Simulation summary

heavily tellurium-doped GaAlAs2 (P-4m2) with 6.25% arsenic-site substitution (1.4×10²¹ cm⁻³), ordered alloy, periodically repeated neutral dopants, lattice constants fixed at the undoped r2SCAN values, no SOC by LAK on r2SCAN geometries (remark: not checked against measurements) → number of free electrons per dopant atom 1
ZnO:H (P6₃mc) with [H] = 5.9×10²⁰ cm⁻³ (1.39% of O sites), neutral dopants arranged periodically, fixed undoped r2SCAN cell, without spin-orbit interaction by LAK on r2SCAN geometries (remark: not checked against measurements) → number of free electrons per dopant atom 1
MoSe2 (2H polytype, P63/mmc) containing 3.2×10²⁰ Cl atoms per cm³ on 1% of its Se lattice sites, bulk, supercell with neutral dopants, fixed undoped r2SCAN+rVV10 lattice, Wyckoff site symmetry 3m, spin-orbit coupling omitted by r2SCAN on r2SCAN+rVV10 geometries (remark: not checked against measurements; another form is close in energy, and other methods may prefer it; one dopant per cell can't show mixed charge states) → number of free electrons per dopant atom 1
Ia-3 In2O3 with 4.8×10²⁰ Br atoms/cm³ occupying 1.04% of the O positions, neutral dopants arranged periodically, fixed undoped r2SCAN cell, without spin-orbit interaction by TASK on r2SCAN geometries (remark: not checked against measurements) → number of free electrons per dopant atom 1
BAs (space group F-43m) doped with 5.7×10²⁰ cm⁻³ Sn occupying 1.56% of the B sublattice, neutral dopants arranged periodically, fixed undoped r2SCAN cell, without spin-orbit interaction by LAK on r2SCAN geometries (remark: not checked against measurements) → number of free electrons per dopant atom 1
cubic SrTiO3 (Pm-3m) with F on 2.08% of the O sites (1.0×10²¹ cm⁻³), periodic array of neutral dopants, at the undoped r2SCAN lattice, no spin-orbit coupling by TASK on r2SCAN geometries (remark: not checked against measurements; forms that distort the whole host were lower) → number of free electrons per dopant atom 1
GaP (F-43m) with 6.25% of the P atoms replaced by Se (1.5×10²¹ cm⁻³), neutral dopants arranged periodically, fixed undoped r2SCAN cell, without spin-orbit interaction by TASK on r2SCAN geometries (remark: not checked against measurements) → number of free electrons per dopant atom 1
GaP (F-43m) with 6.25% of the Ga atoms replaced by Si (1.5×10²¹ cm⁻³), neutral dopants arranged periodically, fixed undoped r2SCAN cell, without spin-orbit interaction by HSE06 on r2SCAN geometries (remark: not checked against measurements) → number of free electrons per dopant atom 1, calculated band gap E_g of the undoped host 2.263 eV
SiC (polytype 3C, space group F-43m, dopant S, C-site dopant occupancy 3.12%, concentration 1.5×10²¹ cm⁻³), neutral dopants arranged periodically, fixed undoped r2SCAN cell, without spin-orbit interaction by TASK on r2SCAN geometries (remark: not checked against measurements) → number of free electrons per dopant atom 2
MgZnO2 (Pmc21) with Ga on 12.5% of the Zn sites (2.6×10²¹ cm⁻³), ordered alloy, periodic array of neutral dopants, at the undoped r2SCAN lattice, no spin-orbit coupling by TASK on r2SCAN geometries (remark: not checked against measurements) → number of free electrons per dopant atom 1
ZnTe (space group F-43m) doped with 5.6×10²⁰ cm⁻³ I occupying 3.12% of the Te sublattice, regular array of uncharged dopant atoms, r2SCAN+rVV10-optimized cell of the undoped host, spin-orbit effects omitted by HSE06 on r2SCAN geometries (remark: not checked against measurements) → number of free electrons per dopant atom 1, calculated band gap E_g of the undoped host 2.286 eV
Re-substituted β-Ga2O3 (C2/m, Re on Ga sites, Re/(Re+Ga) = 8.33 at.%, 3.2×10²¹ cm⁻³), neutral dopant in a periodic supercell, site coordinated by 6 O, undoped r2SCAN lattice parameters, without SOC by LAK on r2SCAN geometries (remark: not checked against measurements; one dopant per cell can't show mixed charge states; dopant states pin the Fermi level, so the carrier count is an estimate) → number of free electrons per dopant atom 0.10
InGaZnO4 (R3m) with H on 1% of the O sites (4.9×10²⁰ cm⁻³), crystal with Ga and Zn in separate layers, periodic array of neutral dopants, site beside 1 Ga and 3 Zn, at the undoped r2SCAN lattice, no spin-orbit coupling by r²SCAN (remark: not checked against measurements) → number of free electrons per dopant atom 1
Zn2SnO4 (P4122) with F on 3.12% of the O sites (1.5×10²¹ cm⁻³), periodic array of neutral dopants, site beside 3 Zn and 1 Sn, at the undoped r2SCAN lattice, site symmetry 1, no spin-orbit coupling by r²SCAN (remark: not checked against measurements; another form is close in energy, and other methods may prefer it) → number of free electrons per dopant atom 1
Ge-substituted cubic BN (F-43m) ([Ge] = 2.7×10²¹ cm⁻³, 3.12% of B sites), neutral dopants arranged periodically, fixed undoped r2SCAN cell, without spin-orbit interaction by r²SCAN (remark: not checked against measurements) → number of free electrons per dopant atom 1
BAs (F-43m) with Te on 3.12% of the As sites (1.1×10²¹ cm⁻³), periodic array of neutral dopants, at the undoped r2SCAN lattice, no spin-orbit coupling by r²SCAN (remark: not checked against measurements) → number of free electrons per dopant atom 1
GaSb (space group F-43m) doped with 5.5×10²⁰ cm⁻³ Ge occupying 3.12% of the Ga sublattice, regular array of uncharged dopant atoms, r2SCAN+rVV10-optimized cell of the undoped host, spin-orbit effects omitted by TASK on r2SCAN geometries (remark: not checked against measurements) → number of free electrons per dopant atom 1